Calculated properties

InCu4P10 [No. 160] / r²SCAN / volume: 18.1 Å³ per atom
AlEr2 [No. 62] / r²SCAN / volume: 25.3 Å³ per atom
Pu3K2O6 [No. 12] / r²SCAN / volume: 18.7 Å³ per atom
Sc8CTe3Se3 [No. 166] / r²SCAN / volume: 23.3 Å³ per atom
PuCs5O6 [No. 12] / r2SCAN+U / volume: 23.5 Å³ per atom
orthorhombic FeCsO2 / r2SCAN+U / volume: 18.5 Å³ per atom
Ca3Ge [Cmcm] / r²SCAN / volume: 32.9 Å³ per atom
Rh2Zr3Si3 [No. 63] / r²SCAN / volume: 16.6 Å³ per atom
PuScBa2O6 [No. 2] / r²SCAN / volume: 15.2 Å³ per atom
ordered K0.2Na0.8Cl [No. 166] / r²SCAN / volume: 23.7 Å³ per atom
AgBaAsTe3 [No. 11] / r2SCAN+rVV10 / volume: 30.5 Å³ per atom
Rh9Cr2V [No. 123] / r²SCAN / volume: 13.6 Å³ per atom